First-principles data

Q: What does r²SCAN give for Zr$_5$MnBi$_3$ (P$\bar{6}$2m, #189)?
A: The average volume per atom is 22.3 Å3/atom.